- SnSi2O6 (#21), at the lattice parameters of TiSi2O6: HSEsol calculated direct gap Eg,dir 4.992 eV